crystal, space group, functional, Vickers hardness (empirical estimate) [GPa], longitudinal speed of sound in a polycrystal [km/s], transverse speed of sound in a polycrystal [km/s], elastic Debye temperature [K], observed
indium(III) arsenide (InAs), Pa-3, GGA-PBEsol, 4.019, 3.838, 2.080, 234.4, "InAs (F-43m): longitudinal speed of sound 4.35 km/s, transverse speed of sound 2.35 km/s; InAs (sphalerite, F-43m): Vickers hardness 3.3 GPa, Debye temperature 249 K (0 K)"
zinc-blende SnGe, -, GFN1-xTB (tight binding), 3.464, 4.126, 2.021, 221.8, -
zinc-blende GaSb, F-43m, PET-OMat-S (machine-learned potential), 4.578, 4.032, 2.393, 253.8, "Knoop hardness 448 kgf/mm² (single crystal), longitudinal speed of sound 4.3 km/s, transverse speed of sound 2.52 km/s, Debye temperature 266 K (zincblende, 300 K)"
Al8P5As3, Pm, GGA-PBEsol, 6.549, 6.923, 3.867, 462.3, -
zinc-blende SiGe, -, PET-OMat-S (machine-learned potential), 8.039, 6.135, 3.739, 439.1, -
SnGe5N8, F-43m, PET-OMAD-S (machine-learned potential), 21.66, 7.841, 4.625, 696.7, -
alpha-tin, -, GFN1-xTB (tight binding), 2.697, 3.798, 1.766, 182.0, "Debye temperature 210 K (gray, calorimetric, low-temperature limit); Sn (I41/amd): Vickers hardness 0.05 GPa, longitudinal speed of sound 3.3 km/s (isotropic), transverse speed of sound 1740 m/s"